Simulation summary

| Compound | Space group | Case | Theory | Remark | RPBE ΔE$_{ads}$(*N) [eV] |
|---|---|---|---|---|---|
| Ba$_6$Ga$_2$O(10-4) surface | P2$_1$/c, monoclinic | - | RPBE | - | -1.02 |
| EuIn2 | P63/mmc | (10-12) surface | RPBE | - | 0.50 |
| Tb4AgGa12 | Im-3m | (111) surface | RPBE | - | -0.61 |
| Sc$_5$Bi$_4$Se(001) surface | I4/mmm, tetragonal | - | RPBE | - | 0.40 |
| V$_5$Se$_8$(11-1) surface | C2/m, monoclinic | - | RPBE | - | 1.50 |
| Ti$_3$CO$_2$ | Fddd, orthorhombic | - | RPBE | - | -0.20 |
| Y$_8$C$_5$(20-1) surface | C2/m, monoclinic | - | RPBE | - | -1.32 |
| Co5B2P | I4/mcm | (001) surface | RPBE | relaxed again to a c axis 7% longer than its try's | -0.45 |
| Mn$_4$FeGa(001) surface | C2/m, monoclinic | - | RPBE | relaxed again to a c axis 8% shorter than its try's | -1.25 |
| ZnIn$_2$As$_2$Se(100) surface | Imm2, orthorhombic | - | RPBE | - | 2.01 |
| L10 FePd | P4/mmm | (101) surface | RPBE | - | 0.26 |
| SrCo$_2$Ga$_3$(100) surface | Cmcm, orthorhombic | - | RPBE | relaxed again to a c axis 7% longer than its try's | -0.09 |
| Yb$_4$Bi$_3$(310) surface | I-43d, cubic | - | RPBE | relaxed again to a volume 9% larger than its try's | 0.11 |
| Eu$_3$Ag$_2$(310) surface | P4/mbm, tetragonal | - | RPBE | relaxed again to a volume 8% larger than its try's | -1.42 |
| PmIr2P2 | P4/nmm | - | RPBE | −0.26 eV and −0.18 eV on other faces | 0.45 |
| NbNiSi(210) surface | Pnma, orthorhombic | - | RPBE | - | -1.01 |
| SrGaGe(10-14) surface | P6$_3$/mmc, hexagonal | - | RPBE | - | 0.41 |
| La$_4$CoBi$_2$(001) surface | I4/mmm, tetragonal | - | RPBE | - | -0.43 |
| Sc$_3$SiSe$_2$ | Immm, orthorhombic | - | RPBE | - | -0.53 |
| Sc$_3$MgO(100) surface | Pm-3m, cubic | - | RPBE | - | -3.42 |
| Mo2Ga | P-3m1 | (01-11) surface | RPBE | - | -0.79 |
| LaCoGe$_2$(131) surface | Cmcm, orthorhombic | - | RPBE | - | -0.23 |
| Ba$_2$PtCu(0001) surface | P6$_3$/mmc, hexagonal | - | RPBE | - | 0.28 |
| LaCu2Ge2 | I4/mmm | (103) surface | RPBE | - | 0.27 |